Relaxed structures from a DFT study of interstitial O near the interface of amorphous ZrO2 on amorphous Al2O3

They can include metastable forms and reference structures, such as a clean host or a free molecule. Learned potentials proposed many of the starting structures, and made any amorphous part.

A periodic cell (Al52O159Zr40, net moment 2 μB), relaxed in r2SCAN:
251
Lattice="11 0 0 0 11 0 0 0 23.5601" pbc="T T T"
O 0.759 4.498 0.139
Al 3.317 7.109 0.087
Zr 0.064 6.547 0.171
Zr 1.162 9.442 0.407
Zr 4.669 2.289 0.459
O 9.667 3.098 0.539
O 3.78 5.378 0.527
O 7.149 7.242 0.515
O 2.363 0.127 0.601
Zr 8.183 1.788 0.86
Zr 4.517 9.973 1.039
O 10.142 8.287 1.058
Zr 8.07 8.92 1.068
O 1.721 7.508 1.259
O 4.416 7.748 1.412
O 8.647 10.929 1.432
O 7.465 4.962 1.607
O 0.907 1.932 1.675
O 6.345 9.819 1.765
Zr 5.369 5.786 1.907
O 4.35 1.094 2.016
O 5.039 3.673 2.033
O 10.26 5.857 2.114
Zr 0.042 3.797 2.177
O 0.838 9.752 2.43
O 6.975 1.594 2.586
O 3.398 9.858 2.718
Zr 2.138 0.585 2.787
O 1.65 4.308 3.1
Zr 10.647 8.028 3.078
O 8.514 8.916 3.123
Zr 2.976 7.923 3.25
Zr 8.299 5.313 3.421
O 3.944 6.134 3.38
O 6.661 6.681 3.383
Zr 7.436 10.765 3.492
Zr 5.211 2.362 3.618
O 9.514 3.581 3.573
O 1.259 7.047 3.914
O 9.112 0.731 4.182
O 3.326 1.581 4.152
O 6.96 3.904 4.239
O 9.387 6.927 4.407
O 1.014 0.731 4.486
O 6.048 9.523 4.457
Zr 2.683 4.995 4.644
O 4.422 3.896 4.718
Zr 7.456 7.931 4.885
Zr 8.367 2.481 5.034
O 10.889 8.943 4.987
O 6.53 1.381 5.11
O 3.424 8.381 5.159
Zr 10.425 10.829 5.523
O 8.444 9.698 5.626
O 1.841 3.389 5.68
O 7.497 5.968 5.734
Zr 2.362 1.395 6.012
Zr 5.812 4.734 6.027
Zr 10.884 7.137 6.092
O 1.582 5.915 6.177
Zr 4.772 9.43 6.159
O 4.181 0.396 6.285
O 10.037 1.957 6.288
O 10.17 5.158 6.298
O 4.141 5.9 6.451
O 7.701 3.439 6.729
O 6.51 8.305 6.676
O 1.311 10.848 6.797
O 4.851 3.226 7.228
Zr 0.717 4.116 7.219
Zr 5.738 1.395 7.516
O 1.088 8.082 7.47
Zr 8.469 5.231 7.553
O 9.356 7.325 7.65
Zr 7.813 9.704 7.581
O 9.921 10.453 7.571
O 7.779 0.812 7.676
Zr 2.863 6.895 7.703
O 1.505 2.308 7.939
O 6.398 5.256 8.015
O 3.75 8.731 7.977
O 5.82 10.338 7.961
Zr 9.558 1.619 8.271
O 9.981 3.746 8.442
Zr 0.723 9.866 8.469
O 1.505 5.453 8.551
O 3.909 0.973 8.835
Zr 5.08 4.166 9.093
O 6.117 2.361 9.315
O 4.075 6.036 9.447
O 8.382 9.31 9.506
O 10.96 0.721 9.555
O 8.559 5.592 9.579
Zr 4.276 10.049 9.559
Zr 2.217 1.763 9.797
O 3.177 3.63 9.783
Zr 9.441 7.452 9.913
O 2.155 10.42 9.852
O 0.041 8.697 10.05
O 8.913 2.187 10.135
O 5.766 8.497 10.182
O 2.284 7.416 10.294
Zr 2.101 5.333 10.492
O 0.783 3.728 10.645
Zr 9.574 4.073 10.63
O 5.774 10.952 10.704
O 5.556 4.01 11.145
O 10.614 6.07 11.097
Zr 4.444 7.282 11.098
Zr 7.251 9.633 11.189
Zr 5.642 1.867 11.295
Zr 10.106 0.884 11.501
O 3.695 1.572 11.463
O 3.652 9.131 11.473
O 8.424 7.843 11.589
Zr 1.52 8.969 11.58
O 1.248 1.455 11.766
O 8.095 0.431 11.951
O 8.199 4.461 12.159
O 3.216 5.887 12.201
O 6.136 6.575 12.223
O 10.143 2.766 12.292
Al 6.478 4.846 12.324
O 10.857 10.108 12.283
Al 0.854 3.191 12.367
Al 2.699 1.24 12.921
Al 10.743 6.29 12.868
O 1.095 7.459 13.017
Al 7.537 7.35 13.114
O 6.334 2.079 13.161
O 0.643 4.795 13.229
O 6.979 9.101 13.157
O 2.042 10.442 13.318
O 2.197 2.929 13.529
Al 8.003 1.345 13.598
O 9.087 6.326 13.697
Al 2.694 6.559 13.79
O 4.117 0.658 13.921
O 9.763 0.759 13.851
Al 0.262 10.674 14.038
Al 8.394 4.558 14.124
O 6.621 4.693 14.081
O 3.488 8.145 14.083
Al 3.476 9.963 14.355
O 8.615 2.837 14.488
O 4.339 5.868 14.667
O 7.039 0.398 14.787
Al 5.5 1.406 14.763
Al 1.497 4.06 14.844
Al 6.84 9.64 14.841
O 6.762 7.349 14.915
O 0.84 1.194 15.033
Al 10.196 2.122 15.083
Al 4.863 7.537 15.143
Al 5.383 4.647 15.323
O 1.9 5.812 15.254
O 5.119 9.435 15.312
O 10.77 9.654 15.388
O 10.796 3.841 15.52
O 5.219 2.94 15.672
O 8.219 9.166 15.848
O 2.825 10.544 15.911
O 8.44 5.218 15.986
Al 8.205 7.329 16.079
Al 2.197 1.238 16.182
O 2.334 3.136 16.154
O 9.989 7.101 16.374
O 5.042 0.738 16.528
O 9.635 1.236 16.515
Al 10.234 5.247 16.581
Al 9.278 10.431 16.562
Al 0.055 8.495 16.681
O 4.296 7.424 16.835
Al 2.215 6.253 16.972
Al 4.283 10.171 16.984
O 5.859 5.05 17.057
O 1.608 7.915 17.344
Al 5.446 2.217 17.431
Al 7.552 4.616 17.418
O 7.206 2.844 17.533
O 0.676 5.496 17.566
O 7.398 7.206 17.686
O 7.99 0.004 17.815
Al 8.49 1.664 17.754
O 10.347 9.722 17.823
O 2.589 1.487 17.882
Al 2.554 3.339 17.92
Al 5.639 7.662 17.949
O 3.15 5.191 18.03
O 5.593 9.4 18.003
O 9.553 4.417 18.174
O 3.075 10.035 18.38
O 4.375 3.224 18.558
Al 4.854 5.031 18.567
O 5.555 0.868 18.702
Al 2.187 8.649 18.862
Al 6.756 10.399 18.905
O 1.179 3.492 19.115
O 7.775 5.109 19.173
O 9.144 2.049 19.325
Al 0.239 5.025 19.261
O 5.332 6.607 19.318
Al 2.811 0.481 19.418
Al 8.048 7.166 19.419
Al 10.755 10.387 19.418
O 0.952 0.616 19.708
O 9.745 6.978 19.674
O 7.567 8.957 19.683
Al 8.884 3.782 19.829
O 0.746 8.996 19.832
O 1.158 6.25 20.172
O 3.09 7.914 20.162
O 2.835 1.991 20.433
Al 1.088 2.257 20.394
O 5.463 4.448 20.375
O 6.826 0.357 20.538
Al 4.059 3.219 20.521
Al 0.055 7.584 20.612
O 9.546 10.798 20.604
O 10.309 4.267 20.747
Al 8.354 1.265 20.784
O 3.782 10.612 20.793
Al 2.741 6.314 21.001
O 7.904 3.049 21.1
O 7.281 7.005 21.102
Al 5.753 6.099 21.156
O 3.059 4.527 21.299
Al 7.236 8.758 21.408
Al 3.976 8.869 21.412
Al 5.284 0.304 21.508
O 5.106 2.258 21.6
O 5.649 9.348 21.823
Al 6.429 3.461 21.871
O 4.351 6.939 21.93
O 0.487 2.397 22.083
O 0.112 8.076 22.319
Al 9.586 10.611 22.356
O 8.594 1.042 22.544
Al 10.382 3.84 22.571
O 6.428 5.089 22.568
O 1.981 6.323 22.641
O 8.425 9.302 22.595
O 9.436 5.488 22.949
Al 2.521 4.529 23.086
O 3.116 8.901 23.054
O 0.123 10.951 23.098
O 5.114 0.395 23.269
O 2.786 2.76 23.418
Al 1.305 1.51 23.503
O 6.63 2.707 23.521
Al 7.774 5.69 23.549

A periodic cell (Al52O159Zr40, charge -2), relaxed in r2SCAN:
251
Lattice="11 0 0 0 11 0 0 0 23.5601" pbc="T T T"
O 0.719 4.473 0.121
Zr 0.025 6.536 0.129
Al 3.26 7.045 0.057
Zr 4.645 2.361 0.447
Zr 1.162 9.414 0.384
O 2.365 0.115 0.549
O 9.679 3.09 0.523
O 3.714 5.319 0.504
O 7.173 7.24 0.613
Zr 8.192 1.797 0.844
Zr 4.592 9.94 0.787
O 10.162 8.287 1.063
Zr 8.095 8.936 1.071
O 1.701 7.452 1.253
O 4.419 7.684 1.325
O 8.648 10.951 1.494
O 7.497 4.949 1.583
O 0.914 1.891 1.665
O 6.348 9.849 1.703
Zr 5.387 5.812 1.855
O 4.353 1.158 1.977
O 5.069 3.719 2.034
Zr 0.053 3.762 2.145
O 10.264 5.842 2.109
O 0.928 9.684 2.447
O 3.485 9.835 2.529
O 6.994 1.625 2.607
Zr 2.217 0.54 2.729
O 1.661 4.288 3.07
Zr 2.995 7.953 3.143
Zr 10.697 7.968 3.066
O 8.515 8.91 3.124
O 3.953 6.159 3.343
Zr 8.314 5.297 3.383
O 6.663 6.647 3.391
Zr 7.434 10.774 3.443
O 9.52 3.551 3.546
Zr 5.222 2.396 3.601
O 1.307 6.997 3.901
O 3.363 1.56 4.132
O 9.098 0.696 4.219
O 6.98 3.907 4.25
O 1.054 0.69 4.446
O 9.407 6.909 4.394
O 6.088 9.534 4.444
Zr 2.673 5.039 4.591
O 4.421 3.931 4.703
Zr 7.479 7.924 4.871
Zr 8.373 2.471 5.031
O 3.436 8.483 5.041
O 10.934 8.913 4.968
O 6.513 1.408 5.136
Zr 10.461 10.8 5.505
O 1.859 3.396 5.645
O 8.51 9.618 5.655
O 7.515 5.972 5.757
Zr 2.368 1.393 5.964
Zr 5.81 4.763 6.022
Zr 10.901 7.127 6.096
Zr 4.777 9.428 6.126
O 1.608 5.914 6.186
O 4.186 0.392 6.28
O 10.081 1.952 6.268
O 10.194 5.146 6.281
O 4.172 5.96 6.446
O 7.744 3.421 6.736
O 6.514 8.308 6.658
O 1.328 10.843 6.782
O 4.874 3.234 7.215
Zr 0.745 4.104 7.199
Zr 5.758 1.392 7.479
Zr 8.493 5.212 7.544
O 1.113 8.079 7.466
O 7.804 0.8 7.636
Zr 7.83 9.692 7.572
O 9.947 10.448 7.561
Zr 2.873 6.885 7.74
O 9.397 7.298 7.657
O 1.544 2.305 7.913
O 3.768 8.728 7.945
O 6.419 5.24 8.015
O 5.842 10.342 7.952
Zr 9.58 1.615 8.245
O 10.015 3.736 8.43
Zr 0.747 9.867 8.461
O 1.521 5.43 8.555
O 3.937 0.963 8.825
Zr 5.114 4.142 9.098
O 6.143 2.337 9.304
O 4.119 6.016 9.446
O 10.987 0.718 9.529
O 8.412 9.291 9.493
Zr 4.305 10.04 9.538
O 8.576 5.574 9.572
Zr 2.248 1.76 9.776
O 3.197 3.633 9.769
O 2.187 10.412 9.832
Zr 9.474 7.428 9.907
O 0.073 8.679 10.034
O 8.931 2.173 10.109
O 2.325 7.398 10.239
O 5.801 8.476 10.161
Zr 2.121 5.322 10.499
O 0.802 3.722 10.644
Zr 9.584 4.055 10.634
O 5.787 10.925 10.716
O 5.59 3.996 11.146
O 10.631 6.051 11.089
Zr 4.488 7.26 11.09
Zr 7.282 9.613 11.178
Zr 5.688 1.848 11.305
O 3.728 1.603 11.433
O 3.682 9.106 11.449
Zr 10.137 0.861 11.484
O 8.461 7.819 11.582
Zr 1.549 8.953 11.571
O 1.284 1.45 11.721
O 8.12 0.417 11.924
O 8.224 4.439 12.157
O 3.258 5.875 12.194
O 6.176 6.556 12.224
O 10.903 10.106 12.243
O 10.157 2.733 12.274
Al 6.508 4.818 12.348
Al 0.863 3.159 12.361
Al 2.75 1.233 12.888
Al 10.768 6.27 12.866
O 1.144 7.42 12.941
O 6.382 2.097 13.149
Al 7.585 7.326 13.123
O 7.043 9.086 13.14
O 0.669 4.771 13.206
O 2.087 10.483 13.276
Al 8.029 1.328 13.584
O 2.157 2.858 13.562
O 9.12 6.29 13.701
O 9.788 0.724 13.85
Al 2.744 6.557 13.792
O 4.194 0.665 13.859
Al 0.293 10.628 14.05
O 6.64 4.699 14.105
O 3.51 8.155 14.061
Al 8.41 4.543 14.202
Al 3.516 9.985 14.316
O 8.618 2.807 14.487
O 4.375 5.89 14.681
O 7.07 0.382 14.755
Al 5.522 1.422 14.819
Al 1.452 4.067 14.839
Al 6.869 9.629 14.818
O 6.815 7.386 14.92
Al 10.158 2.064 15.146
O 0.05 9.342 15.146
O 0.764 1.127 15.167
O 1.907 5.817 15.227
Al 4.885 7.558 15.157
O 5.145 9.448 15.252
Al 5.404 4.654 15.374
O 10.753 3.822 15.489
O 5.165 2.961 15.69
O 8.223 9.211 15.907
O 2.888 10.621 15.858
O 8.4 5.19 16.044
O 2.279 3.161 16.148
Al 2.198 1.266 16.188
Al 8.196 7.334 16.158
O 9.955 7.069 16.443
O 5.177 0.736 16.505
O 9.44 1.23 16.567
Al 0.025 8.496 16.618
Al 10.188 5.173 16.651
O 4.335 7.499 16.839
Al 8.958 10.499 16.836
Al 4.327 10.212 16.917
Al 2.166 6.268 16.962
O 5.866 5.112 17.082
O 1.57 7.914 17.35
O 0.699 5.424 17.535
Al 5.329 2.096 17.615
Al 7.543 4.67 17.567
O 7.071 2.874 17.7
O 7.367 7.279 17.727
O 10.309 9.797 17.729
O 2.739 1.541 17.836
Al 8.414 1.78 17.871
Al 2.587 3.402 17.889
O 5.607 9.496 17.933
O 3.164 5.265 18.015
Al 5.64 7.771 17.992
O 7.806 0.13 18.051
O 9.598 4.326 18.166
O 3.105 10.022 18.311
O 4.343 3.317 18.6
Al 4.875 5.116 18.591
Al 2.179 8.681 18.842
O 5.122 0.886 19.056
O 1.279 3.45 19.146
Al 6.503 10.498 19.093
Al 0.238 4.896 19.213
Al 3.175 0.505 19.314
O 7.643 5.2 19.287
O 9.117 2.112 19.409
O 5.326 6.707 19.359
Al 10.782 10.42 19.361
Al 7.863 7.091 19.526
O 1.009 0.608 19.584
Al 8.815 3.913 19.831
O 9.553 7.219 19.754
O 7.173 8.944 19.815
O 0.712 9.003 19.774
O 1.035 6.248 20.113
O 3.026 7.913 20.169
Al 1.176 2.153 20.365
O 5.358 4.533 20.426
O 2.923 1.9 20.483
Al 3.997 3.297 20.501
Al 10.974 7.619 20.569
O 9.55 10.793 20.552
O 6.833 0.344 20.744
O 10.291 4.297 20.741
Al 8.347 1.3 20.828
O 3.894 10.483 20.801
Al 2.618 6.306 20.956
O 7.896 3.114 21.161
Al 5.687 6.13 21.198
O 2.912 4.513 21.263
O 7.224 7.008 21.288
Al 5.168 0.618 21.354
Al 3.972 8.803 21.46
O 5.052 2.428 21.648
Al 7.097 8.771 21.56
Al 6.415 3.541 21.899
O 4.233 6.881 21.922
O 0.495 2.364 22.034
O 0.089 8.091 22.301
O 5.551 9.121 22.306
Al 9.611 10.582 22.289
Al 10.369 3.808 22.52
O 8.691 1.054 22.561
O 1.895 6.3 22.616
O 8.418 9.323 22.614
O 6.323 5.12 22.671
O 9.407 5.481 22.935
O 3.012 8.844 23.035
O 5.037 0.496 23.145
Al 2.457 4.502 23.052
O 0.125 10.921 23.081
O 2.744 2.747 23.403
Al 1.296 1.485 23.474
O 6.639 2.7 23.522
Al 7.757 5.725 23.521

A periodic cell (Al52O159Zr40), relaxed in r2SCAN:
251
Lattice="11 0 0 0 11 0 0 0 23.5601" pbc="T T T"
O 0.694 4.503 0.145
Al 3.251 7.139 0.065
Zr 0.009 6.549 0.157
Zr 4.68 2.305 0.439
Zr 1.075 9.449 0.38
O 9.611 3.085 0.519
O 3.725 5.421 0.541
O 7.062 7.244 0.54
O 2.207 0.133 0.639
Zr 8.114 1.802 0.81
O 10.096 8.294 1.054
Zr 8.036 8.908 1.071
Zr 4.507 9.955 1.076
O 1.658 7.525 1.261
O 4.354 7.791 1.394
O 8.556 10.929 1.411
O 7.418 4.991 1.617
O 0.824 1.949 1.695
O 6.311 9.739 1.843
Zr 5.341 5.819 1.878
O 4.412 1.06 1.955
O 4.981 3.685 2.01
O 10.202 5.872 2.122
Zr 10.987 3.812 2.17
O 0.799 9.741 2.443
O 6.973 1.628 2.598
O 3.373 9.876 2.719
Zr 2.056 0.574 2.774
O 1.61 4.327 3.065
Zr 10.623 8.023 3.071
O 8.515 8.933 3.131
Zr 2.929 7.938 3.242
Zr 8.264 5.333 3.426
O 3.914 6.164 3.363
O 6.623 6.705 3.396
Zr 7.415 10.777 3.455
Zr 5.186 2.385 3.597
O 9.479 3.598 3.586
O 1.238 7.026 3.923
O 3.3 1.576 4.091
O 9.072 0.714 4.214
O 6.925 3.911 4.232
O 9.377 6.942 4.417
O 0.97 0.736 4.477
O 6.059 9.575 4.493
Zr 2.642 5.011 4.603
O 4.387 3.917 4.693
Zr 7.452 7.943 4.893
Zr 8.353 2.489 5.032
O 10.907 8.944 4.982
O 6.481 1.429 5.142
O 3.407 8.41 5.142
Zr 10.407 10.813 5.54
O 1.801 3.4 5.635
O 7.512 5.965 5.711
O 8.479 9.645 5.67
Zr 2.339 1.413 5.97
Zr 5.801 4.764 5.991
Zr 10.888 7.142 6.086
O 1.589 5.919 6.182
Zr 4.759 9.447 6.15
O 4.152 0.423 6.282
O 10.04 1.96 6.287
O 10.18 5.161 6.297
O 4.149 5.931 6.449
O 7.71 3.442 6.726
O 6.492 8.301 6.679
O 1.308 10.862 6.784
O 4.854 3.261 7.191
Zr 0.732 4.122 7.216
Zr 5.758 1.423 7.429
Zr 8.483 5.234 7.549
O 1.092 8.09 7.469
O 7.787 0.805 7.639
Zr 7.808 9.692 7.592
O 9.932 10.457 7.597
Zr 2.866 6.907 7.701
O 9.372 7.313 7.661
O 1.584 2.328 7.909
O 5.82 10.365 7.928
O 6.417 5.3 7.979
O 3.75 8.752 7.975
Zr 9.553 1.617 8.261
O 10.007 3.736 8.44
Zr 0.759 9.877 8.466
O 1.526 5.455 8.559
O 3.99 1.013 8.878
Zr 5.093 4.221 9.038
O 6.182 2.423 9.222
O 4.096 6.068 9.428
O 0.019 0.757 9.528
O 8.406 9.289 9.503
Zr 4.321 10.06 9.543
O 8.594 5.585 9.583
Zr 2.255 1.785 9.782
O 3.21 3.658 9.781
O 2.204 10.437 9.838
Zr 9.481 7.448 9.915
O 8.931 2.173 10.138
O 0.067 8.724 10.06
O 5.801 8.506 10.159
O 2.297 7.422 10.29
Zr 2.115 5.346 10.505
O 0.821 3.71 10.645
Zr 9.607 4.056 10.63
O 5.849 10.964 10.684
Zr 5.647 1.901 11.12
O 5.604 4.058 11.077
O 10.67 6.071 11.095
Zr 4.497 7.28 11.083
Zr 7.297 9.621 11.198
O 3.722 1.616 11.444
Zr 10.197 0.851 11.471
O 3.697 9.13 11.463
O 8.473 7.852 11.606
Zr 1.578 8.961 11.581
O 1.303 1.439 11.764
O 8.227 0.344 11.948
O 8.256 4.468 12.158
O 3.265 5.92 12.2
O 6.188 6.571 12.215
O 10.187 2.729 12.284
Al 6.532 4.837 12.294
O 10.957 10.109 12.307
Al 0.897 3.172 12.372
Al 2.759 1.224 12.906
O 6.493 2.125 12.949
Al 10.792 6.287 12.873
O 1.153 7.463 13.025
Al 7.572 7.353 13.127
O 0.71 4.791 13.203
O 6.978 9.104 13.172
O 2.128 10.472 13.399
Al 8.127 1.345 13.529
O 2.242 2.901 13.546
O 9.128 6.322 13.695
O 4.282 0.633 13.788
Al 2.765 6.591 13.802
O 9.826 0.742 13.87
O 6.63 4.624 14.058
Al 8.419 4.559 14.149
O 3.575 8.187 14.128
Al 0.334 10.678 14.065
Al 5.636 1.532 14.404
Al 3.606 10.016 14.41
O 8.655 2.827 14.471
O 7.038 0.467 14.727
O 4.396 5.859 14.655
Al 1.541 4.088 14.838
Al 6.867 9.695 14.843
O 6.788 7.318 14.907
O 0.867 1.202 15.074
Al 10.234 2.125 15.093
O 1.964 5.829 15.246
Al 4.923 7.528 15.176
Al 5.406 4.608 15.312
O 5.194 9.489 15.437
O 10.83 9.638 15.399
O 10.841 3.836 15.481
O 5.222 2.804 15.574
O 8.241 9.175 15.826
O 3.094 10.825 15.921
O 8.436 5.207 15.973
Al 8.208 7.308 16.089
Al 2.199 1.344 16.213
O 2.4 3.196 16.168
O 9.983 7.074 16.393
O 9.659 1.224 16.508
Al 9.331 10.422 16.54
Al 10.252 5.186 16.611
Al 0.057 8.45 16.686
O 4.298 7.341 16.835
Al 2.284 6.244 16.987
O 5.85 4.888 17.062
Al 4.336 10.299 17.161
Al 5.507 2.394 17.345
O 1.617 7.897 17.333
O 5.307 0.716 17.489
O 7.249 2.848 17.53
Al 7.637 4.659 17.502
O 0.737 5.473 17.533
Al 8.519 1.66 17.746
O 7.34 7.163 17.664
O 10.347 9.691 17.817
O 8.02 10.982 17.787
O 2.485 1.543 17.923
Al 2.533 3.383 17.964
Al 5.592 7.613 17.985
O 9.589 4.37 18.114
O 3.195 5.163 18.082
O 5.514 9.333 18.174
O 2.926 10.057 18.325
O 4.409 3.149 18.598
Al 4.904 4.966 18.643
Al 2.118 8.645 18.862
Al 6.853 10.257 18.85
O 1.17 3.519 19.153
Al 0.155 5.014 19.21
O 7.6 5.12 19.24
O 9.121 2.061 19.322
Al 2.676 0.486 19.407
O 5.298 6.581 19.353
Al 7.979 6.976 19.447
Al 10.68 10.368 19.425
O 0.851 0.621 19.734
O 9.703 6.882 19.653
O 7.612 8.868 19.683
Al 8.803 3.847 19.772
O 0.675 8.978 19.844
O 3.034 7.899 20.139
O 6.679 0.433 20.242
O 1.103 6.226 20.156
Al 1.003 2.279 20.406
O 2.756 1.961 20.483
O 5.324 4.436 20.459
Al 3.967 3.196 20.597
Al 10.987 7.541 20.592
O 3.778 10.593 20.622
O 9.428 10.785 20.568
Al 8.239 1.284 20.704
O 10.241 4.244 20.741
O 7.817 3.052 21.044
Al 2.67 6.294 20.994
Al 5.688 6.102 21.172
O 7.232 6.982 21.163
O 2.96 4.506 21.35
Al 5.261 0.282 21.392
Al 7.203 8.719 21.393
Al 3.923 8.875 21.366
O 5.082 2.229 21.626
O 5.613 9.382 21.739
Al 6.374 3.502 21.843
O 4.288 6.96 21.93
O 0.432 2.402 22.105
O 0.024 8.048 22.299
Al 9.479 10.626 22.32
O 8.433 1.026 22.48
Al 10.317 3.846 22.549
O 6.346 5.115 22.589
O 1.917 6.333 22.645
O 8.354 9.293 22.598
O 4.303 0.325 23.044
O 9.373 5.49 22.955
O 3.035 8.916 23.013
Al 2.466 4.537 23.125
O 0.006 10.943 23.082
O 5.781 0.411 23.306
Al 1.237 1.544 23.523
O 2.752 2.774 23.478
O 6.619 2.841 23.532
Al 7.711 5.703 23.541
